1. amorphous HfO2 with 6.7 OH per nm², reaction [C6H5S]* + Hf(NMe2)4 → NMe2* + [C6H5S]Hf(NMe2)3 (Hf(NMe2)4 = tetrakis(dimethylamido)hafnium) at a full inhibitor layer of benzenethiol (bound by PhSH + OH* → C6H5S* + H2O; 4.2 per nm²), less one molecule per cell,, 1.19 nm² cell, gas at 10 Pa: transition-state theory on r2SCAN+rVV10 (remark: not checked against measurements; from a constrained structure, not a true saddle; one patch of a glass that a learned potential made; the separated products may be too high; the true top may be higher; with estimated vibrations) log10 of the net rate per site in s⁻¹, ignoring competing reactions (150 °C) 1.5, log10 of the net rate per site in s⁻¹, ignoring competing reactions (250 °C) 0.1, log10 of the net rate per site in s⁻¹, ignoring competing reactions (350 °C) -0.9
2. bare Co(0001), reaction [C2H5O]* + Hf(NMe2)4 → NMe2* + [C2H5O]Hf(NMe2)3 (Hf(NMe2)4 = tetrakis(dimethylamido)hafnium) at a full inhibitor layer of ethanol (bound by EtOH → C2H5O* + ½ H2; 5.4 per nm²), 1.47 nm² cell, gas at 10 Pa: transition-state theory on optB88-vdW//r2SCAN+rVV10 (remark: not checked against measurements; an unconfirmed saddle; the separated products may be too high; with estimated vibrations) log10 of the net rate per site in s⁻¹, ignoring competing reactions (150 °C) -23.0, log10 of the net rate per site in s⁻¹, ignoring competing reactions (250 °C) -19.6, log10 of the net rate per site in s⁻¹, ignoring competing reactions (350 °C) -17.3
3. Ru (0001), bare, reaction HfCl4 → HfCl3* + Cl* at a full inhibitor layer of butanethiol (bound by BuSH → C4H9S* + ½ H2; 5.7 per nm²), 1.57 nm² supercell, gas pressure 10 Pa: transition-state theory on optB88-vdW//r2SCAN+rVV10 (remark: not checked against measurements; from a constrained structure, not a true saddle; the inhibitors move aside, over an unknown barrier; the product can fall back, so it assumes a further step that takes 1 s; the top may be a constrained point on the way into the layer; with estimated vibrations) log10 of the net rate per site in s⁻¹, ignoring competing reactions (150 °C) -27.0, log10 of the net rate per site in s⁻¹, ignoring competing reactions (250 °C) -24.3, log10 of the net rate per site in s⁻¹, ignoring competing reactions (350 °C) -22.5
4. amorphous SiO₂ film surface with an areal OH density of 4.1/nm², reaction [C2H2N3]* + Hf(NMe2)4 → NMe2* + [C2H2N3]Hf(NMe2)3 (Hf(NMe2)4 = tetrakis(dimethylamido)hafnium) at a full inhibitor layer of 1,2,4-triazole (bound by triazole + OH* → C2H2N3* + H2O; 3.4 per nm²), 1.45 nm² supercell, gas pressure 10 Pa: transition-state theory on ωB97M-V//r2SCAN+rVV10 (remark: not checked against measurements; from a constrained structure, not a true saddle; one patch of a glass that a learned potential made; the slab has a lower form; with estimated vibrations) log10 of the net rate per site in s⁻¹, ignoring competing reactions (150 °C) -0.5, log10 of the net rate per site in s⁻¹, ignoring competing reactions (250 °C) -1.4, log10 of the net rate per site in s⁻¹, ignoring competing reactions (350 °C) -1.9